Q: What does r2SCAN give for Pd₈As₂Te (space group C2/m, monoclinic)?
A: The volume-specific absorption cross-section σ_abs/V of a small sphere in H₂O (400–700 nm) is 18 μm²/μm³ and the volume-specific absorption cross-section σ_abs/V of a small sphere in H₂O (700–1350 nm) is 5.2 μm²/μm³.

Q: What does r2SCAN give for Ti2MnFe (space group P4/mmm)?
A: The volume-specific absorption cross-section σ_abs/V of a small sphere in H₂O (400–700 nm) is 8.9 μm²/μm³ and the volume-specific absorption cross-section σ_abs/V of a small sphere in H₂O (700–1350 nm) is 5.2 μm²/μm³.

Q: What does r2SCAN give for YCeSeS (space group R3m, rhombohedral)?
A: The volume-specific absorption cross-section σ_abs/V of a small sphere in H₂O (400–700 nm) is 44 μm²/μm³ and the volume-specific absorption cross-section σ_abs/V of a small sphere in H₂O (700–1350 nm) is 8.2 μm²/μm³.

Q: What does r2SCAN give for GaMgPr (space group P6̄2m, hexagonal)?
A: The volume-specific absorption cross-section σ_abs/V of a small sphere in H₂O (400–700 nm) is 16 μm²/μm³ and the volume-specific absorption cross-section σ_abs/V of a small sphere in H₂O (700–1350 nm) is 3.6 μm²/μm³.

Q: What does r2SCAN give for CoTa₈ (space group I4/mmm, tetragonal)?
A: The volume-specific absorption cross-section σ_abs/V of a small sphere in H₂O (400–700 nm) is 14 μm²/μm³ and the volume-specific absorption cross-section σ_abs/V of a small sphere in H₂O (700–1350 nm) is 4.4 μm²/μm³.

Task: estimate the r2SCAN result for Sn₂AgPdBa (space group I4̄m2, tetragonal).
Answer: volume-specific absorption cross-section σ_abs/V of a small sphere in H₂O (400–700 nm) 24 μm²/μm³ and volume-specific absorption cross-section σ_abs/V of a small sphere in H₂O (700–1350 nm) 8.4 μm²/μm³

Q: What does r2SCAN give for IrNi₂Fe (space group P4/mmm, tetragonal)?
A: The volume-specific absorption cross-section σ_abs/V of a small sphere in H₂O (400–700 nm) is 10 μm²/μm³ and the volume-specific absorption cross-section σ_abs/V of a small sphere in H₂O (700–1350 nm) is 3.4 μm²/μm³.

Task: estimate the r²SCAN+U result for Rh₂MnO₆ (space group P4₂/mnm, tetragonal).
Answer: volume-specific absorption cross-section σ_abs/V of a small sphere in H₂O (400–700 nm) 13 μm²/μm³ and volume-specific absorption cross-section σ_abs/V of a small sphere in H₂O (700–1350 nm) 6.4 μm²/μm³